Calculated properties

[r²SCAN] triclinic AlIn3Cu4Se8 in P1: ΔHf = -0.60 eV atom⁻¹
[HSEsol] cubic Ba3SbI3 in Pm-3m: ΔHf = -1.78 eV atom⁻¹
[r²SCAN] Be2GeON2 in Cmc21: ΔHf = -1.45 eV atom⁻¹
[r²SCAN] rhombohedral Th2ScN3Se in R3m: ΔHf = -1.89 eV atom⁻¹
[r²SCAN] monoclinic MoY2O5 in C2/m: ΔHf = -3.22 eV atom⁻¹
[r2SCAN+rVV10] HfS2 in R-3m: ΔHf = -1.80 eV atom⁻¹
[r²SCAN] tetragonal Th8In4Fe4As3PO20 in P4mm: ΔHf = -2.80 eV atom⁻¹
[r²SCAN] hexagonal WB6 in P63/m: ΔHf = -0.09 eV atom⁻¹